{"compound": "(001) TbCu3Te3 surface", "space_group": "Pnnm", "method": "r²SCAN", "surface energy [J/m2]": 0.41}
{"compound": "(010) Fe9O10 surface", "space_group": "P-1", "method": "r²SCAN+U+rVV10", "surface energy [J/m2]": 1.25}
{"compound": "Zn2Sn2SbAs3", "space_group": "C2", "system": "(101) surface", "method": "r²SCAN+rVV10", "surface energy [J/m2]": 0.78}
{"compound": "(11-23) Ho2RuIr3 surface", "space_group": "P63/mmc", "method": "r²SCAN", "surface energy [J/m2]": 2.23}
{"compound": "BaGaGe", "space_group": "P63/mmc", "system": "(10-13) surface", "method": "r²SCAN", "surface energy [J/m2]": 0.61}
{"compound": "AgZn2BO4", "space_group": "Pmn21", "system": "(010) surface", "method": "r²SCAN", "surface energy [J/m2]": 0.57}
{"compound": "Pd13B2", "space_group": "P-1", "system": "(01-1) surface", "method": "r²SCAN", "surface energy [J/m2]": 1.67}
{"compound": "SrPd2Ga2", "space_group": "P4/nmm", "system": "(001) surface", "method": "r²SCAN", "surface energy [J/m2]": 1.02}
{"compound": "(101) Ag2CdZn surface", "space_group": "P4/mmm", "method": "r²SCAN+rVV10", "surface energy [J/m2]": 1.23}
{"compound": "(103) ThGa2 surface", "space_group": "I41/amd", "method": "GGA-PBEsol", "surface energy [J/m2]": 1.48}
{"compound": "MoPt2Si3", "space_group": "Pmc21", "system": "(110) surface", "method": "r²SCAN", "surface energy [J/m2]": 1.97}
{"compound": "Hf2Fe7", "space_group": "C2/m", "system": "(001) surface", "method": "r²SCAN", "surface energy [J/m2]": 2.25}
{"compound": "(0001) Li5MgPb3 surface", "space_group": "P3m1", "method": "r²SCAN", "surface energy [J/m2]": 0.38}
{"compound": "(100) Hf3Zn3N surface", "space_group": "Fd-3m", "method": "r²SCAN+rVV10", "surface energy [J/m2]": 2.35}
{"compound": "(001) Ag4TeSe5 surface", "space_group": "I4/m", "method": "r²SCAN", "surface energy [J/m2]": 0.33}
{"compound": "Ca2MgWO6", "space_group": "P21/c", "system": "(11-1) surface", "method": "r²SCAN", "surface energy [J/m2]": 1.33}